Computed values

## surface reaction CHCCH(a) → CHC(a) + CH(a) over Si-terminated PtSi(011) (axes b < a < c)
harmonic transition-state theory on rev-vdW-DF2 results
remark: this method missed its lab check on barriers
log10 of the forward rate coefficient in s⁻¹ at 200 °C: -17.5
log10 of the forward rate coefficient in s⁻¹ at 300 °C: -11.9
log10 of the forward rate coefficient in s⁻¹ at 400 °C: -8.1

## monoclinic HfZrO4 in Pc, monoclinic, H interstitial next to a native O interstitial, polar orthorhombic phase, Hf and Zr in alternate (001) planes, charge 0, spin 1/2, about C1 symmetry, nucleus: O with 1 H at 0.99 Å, 1 Hf at 2.14 Å and 2 Zr at 2.22 to 2.39 Å, part of the defect, 2.3 Å from the atom with the most spin
HSE results
remark: this charge is never the stable one
a_iso(¹⁷O): -10.3 MHz
A_dip(¹⁷O) (A∥ = A_iso + 2A_dip): -2.99 MHz
¹⁷O NQCC: -4.52 MHz
quadrupolar asymmetry parameter ηQ: 0.26
N↑ − N↓ in the atom's Voronoi cell: 0.015 electrons
net s-electron spin within the atom's projector augmented-wave sphere: 0.001 electrons

## V(NMe2)4 adsorbed on α-cristobalite SiO2(101) with 4.9 single silanols per nm², coverage 0.61 per nm², reacted: VC8H26N4 (with H2 from the surface, on O)
HSE06-D3//r2SCAN+rVV10 results
remark: the same calculation in r2SCAN+rVV10 missed its lab check; other products may be lower
energy of reactive adsorption from the gas phase, negative for exothermic adsorption: -2.03 eV

## clean Mo(110) surface, reaction Mo(PhEt)2 → C16H19Mo* + H* (by C-H scission; Mo(PhEt)2 = bis(ethylbenzene)molybdenum) at a full inhibitor layer of ethanol (bound by EtOH → C2H5O* + ½ H2; 5.9 per nm²), less one molecule per cell,, cell footprint 1.54 nm², gas pressure set to 10 Pa
transition-state theory on rev-vdW-DF2//r2SCAN+rVV10 results
remark: not checked against measurements; an unconfirmed saddle; the inhibitors move aside, over an unknown barrier; the reference layer relaxed to a lower form; with estimated vibrations
Arrhenius Ea of the reaction from the adsorbed state at 250 °C: 0.79 eV
log10(k/s⁻¹) from the adsorbed state at 250 °C: 4.9
log10 of the reverse rate constant in s⁻¹ at 250 °C: 2.5
log10 of the reaction probability per impingement at T = 250 °C: -8.6

## cubic TiN in Fm-3m, cubic, [011] step on the (100) surface, 1 ML step without reconstruction, from vicinal (5 -1 1) (w_terrace = 7.4 Å), 2nd most stable step-edge termination at mid-range μ in PBEsol, CN_min = 3 (Ti), ΔN_N = −0.5 per period referenced to bulk and terraces
LDA on rescaled PBEsol geometries results
remark: such dipoles came out smaller than the few measured ones
step dipole moment per repeat unit (positive when it reduces the work function): -0.133 D

## solid Sn(tBu)2(S2CNMe2)Cl, ordered representation of a disordered molecular crystal, in space group P21/c, primitive cell containing 4 formula units
rev-vdW-DF2 results
ρ_calc: 1.609 g/cm³
unit-cell length along the unique axis: 15.650 Å

## Pt in place of one Si atom 1.5 Å below the Si-terminated IrSi(011) surface, axes b < a < c
BEEF-vdW on rescaled rev-vdW-DF2 geometries results
remark: the same calculation in rev-vdW-DF2 missed its lab check on pure metals
formation energy of substitutional Pt on the Si site (referenced to the elemental solids): 2.50 eV

## the second transition state in the aqueous cleavage of the Si-N bond of SiF-NH at a corner of the cage Si4(NH)6, whose other corners bear H (a cluster model of silicon nitride) by HF with H3O⁺, 3 further explicit waters, etchant at 1 mol/L, its parts already together, associative path; at this point: Si-N breaks
B3LYP-D4/C-PCM results
d(Si–N) for the bond to the leaving group: 2.340 Å
magnitude of the unstable-mode frequency: 114 cm^-1